Calculated properties

crystal  symmetry  system  functional  remark  result
clean (111) surface of aluminum  -  O atom (bonded to N, and to Al of the surface) of intact adsorbed N2O, adsorbate coverage of 0.91 per nm²  r2SCAN on r2SCAN+rVV10 geometries  at best metastable, as a reacted form is lower  initial-state Bader charge of O (no core hole) -0.79 e; final-state partial charge on O from Bader analysis, including the charge of the core hole -0.58 e; number of electrons gained by the adsorbate on core-hole formation from Bader analysis, which overestimates the charge transfer 0.85
[Pd(C2H8N2)(H2O)2]2+ = [Pd(C2H8N2)(OH)(H2O)]+ + H+ (aqueous)  -  ligand, in any protonation state: ethylenediamine  ωB97M-V/C-PCM//B3LYP-D4 with no outer waters and a literature proton hydration energy  the same calculation in ωB97M-V/SMD missed its lab check  pK_a at 25 °C 0.8
clean GaAs(110)  -  etch step *Ga + *AsH2 + HF(g) → *Ga-F + AsH3(g) (HF turning AsH2 into AsH3; once the site has reacted with 2 HF), simulation cell of 1.35 nm²  r2SCAN+rVV10  its k-points omit Γ, so the gap may be too wide  E_LUMO of the reacted slab (E_vac = 0, any gas product removed) -4.29 eV
gaseous Al(tBu)2  -  name: bis(tert-butyl)aluminium  binary-encounter-Bethe (BEB) theory on G0W0 levels//ωB97X-D3(BJ)  not checked against measurements  Maxwellian EII rate coefficient at kT_e = 2 eV 1.3e-15 m³/s; Maxwellian EII rate coefficient at kT_e = 3 eV 8.1e-15 m³/s; Maxwellian EII rate coefficient at kT_e = 5 eV 4.4e-14 m³/s; Maxwellian EII rate coefficient at kT_e = 10 eV 2.1e-13 m³/s
β-Si3N4  P63/m, #176  Al(Si)–Si(N) complex, charge +1, spin 1/2, on the N site with 3 Si at a mean 1.73 Å, about C1 symmetry, nucleus: Si with 3 N at 1.71 to 1.73 Å and 1 Si at 2.21 Å, 2.21 Å from the atom with the most spin  HSE06  this charge is never the stable one  net unpaired spin inside the atomic Voronoi polyhedron 0.031 electrons; Ns↑ − Ns↓ in the atom's PAW sphere 0.003 electrons; p-projected spin magnetization within the atom's PAW sphere 0.009 electrons; atomic d spin population ρd (PAW sphere) 0.004 electrons
homogeneous gas-phase protolytic reaction between TaBr2F3 and HF producing TaBrF4 and HBr  -  -  PW6B95-D3(BJ)//ωB97X-D3(BJ)  the same calculation in ωB97M-V missed its lab check on transition metals' reaction enthalpies  ΔH_rxn at 298 K -29.8 kJ mol⁻¹
a-GaZnO (Ga:Zn = 1:5)  -  Zn atom (bonded to 4 O; 3.45 Å from the defect) at interstitial H (charge +1; as a hydroxyl; nearest metals Zn at 2.4 Å, Zn at 2.5 Å, Zn at 2.5 Å, Zn at 2.6 Å and Zn at 2.6 Å)  HSE06 on r2SCAN geometries  such values missed their lab check; a learned potential made the glass  nuclear quadrupole coupling constant C_Q of ⁶⁷Zn 30.7 MHz
In vacancy with added H near the amorphous HfO2/amorphous In2O3 interface  -  0.8 Å from interface 1 on the amorphous In2O3 side  HISS  one site in one model; the carrier is trapped on other atoms nearby; not checked against measurements  energy released on binding a free H atom, with the defect in charge state 0 both before and after 5.13 eV
monoclinic Ga2O3  -  Zn(Ga)–Li(i) complex, charge 0, on the Ga site with 6 O at 1.94 to 2.07 Å, atom: Zn with 6 O at 1.91 to 2.29 Å and 1 Li at 2.25 Å, part of the defect  r2SCAN  -  ground-state partial charge on zinc from Bader analysis 1.35 e
SiMe3(NHSiMe3) adsorbed on Si(111), with one Cl on each top Si atom  -  coverage 0.87 per nm², intact  r2SCAN+rVV10  -  net QTAIM charge of the adsorbate 0.01 e; vacuum-level change caused by the adsorbate 0.10 eV
Sc at the Σ5 (001) twist grain boundary in fcc Cu  -  one solute per 0.64 nm² of boundary area  RPBE  the same calculation in r2SCAN missed its lab check; may depend strongly on the coverage  ΔE_seg for the most stable segregation site, bulk Cu substitutional reference (negative = attractive) -0.60 eV
H-modified W(110) (1.2 H nm⁻² added to the bare surface)  -  recoil ejection of W from the surface, W given 11.1 eV along the outward surface normal, 10 W-W and 1 W-H bonds to the rest of the surface, Δz = 1.10 Å below the highest atom, 0.85 nm² cell, 0 K, single run  r2SCAN molecular dynamics  -  peak retarding force on the recoiling tungsten atom 3.88 eV/Å; vertical rise Δz of W at maximum force 1.62 angstrom; exit angle relative to the surface normal as the tungsten breaks free 12 °; surface-parallel component of the W kinetic energy at escape 0.03 eV; lattice kinetic energy as the departing W atom clears the slab 0.29 eV; max. displacement in the slab as the W gets clear 0.37 angstrom